Computed values

Calculations on Bi substituting for Sr in Sr2CuO3 (Immm) (1 in 10) with HSE06 hybrid DFT (remark: doubtful: it includes the strain energy of another functional's geometry) yield a ΔE_sub of 4.21 eV. Calculations on HfMnIr2Co2Al2 (P-4m2) with PBEsol+DMFT yield a maximum dynamically screened moment of a d shell in the paramagnetic state of 3.436 Bohr magnetons and a largest instantaneous d-shell magnetic moment of 3.619 Bohr magnetons.